First-principles data

ZrSiO4 (I41/amd), interstitial Ag, with the pure elements as reservoirs by DFT-HSE06 (remark: a lower state may be missing; not checked against measurements) → defect formation energy at mid-gap 4.97 eV, equilibrium charge state for a mid-gap Fermi level 1 e, defect formation energy at the valence band maximum (q = +3) 0.24 eV, defect formation energy at the valence band maximum (q = +2) 0.47 eV, defect formation energy at the valence band maximum (q = +1) 1.74 eV, defect formation energy at the valence band maximum (q = -1) 12.38 eV